| crystal | case | theory | remark | log10 k<sub>fwd</sub> (k<sub>fwd</sub> in s⁻¹, adsorbed reactant) at 250 °C |
|---|---|---|---|---|
| methylated amorphous SiO<sub>2</sub> as a model for SiOCH, with 2.8 Si–CH<sub>3</sub> nm⁻² and 1.4 OH nm⁻² | reaction hexyne → C6H10(CH3)* (in which the surface's Si-C bond parts, with what it took from the surface in brackets; hexyne = 3-hexyne), surface cell area 1.45 nm², p = 10 Pa | transition-state theory on rev-vdW-DF2//r²SCAN+rVV10 | this method missed its lab check on sticking probabilities; one patch of a glass that a learned potential made; the slab may have a lower form; with estimated vibrations | -21.5 |
| a-Al<sub>2</sub>O<sub>3</sub> slab with 7.2 surface OH per nm² | reaction O-H* + MoCp2H2 → O-MoH2(C5H5)* + CpH (MoCp2H2 = bis(cyclopentadienyl)dihydridomolybdenum) at a full inhibitor layer of acetic acid (bound by AcOH + OH* → C2H3O2* + H2O; 5.4 per nm²), less one molecule per cell,, surface cell area 1.11 nm², p = 10 Pa | transition-state theory on ωB97M-V//r²SCAN+rVV10 | not checked against measurements; a higher saddle may lie on the way; an unconfirmed saddle; one patch of a glass that a learned potential made; the reference layer relaxed to a lower form; the slab has a lower form; with estimated vibrations | -27.3 |